When MoRu3Si2 (space group P4/mmm) is calculated with PBEsol, the bulk modulus is 291 GPa.